With rSCAN, we obtain for ZrSiC2 in P3m1 (remark: doubtful: it includes the strain energy of another functional's geometry) an energy of formation of -0.13 eV per atom.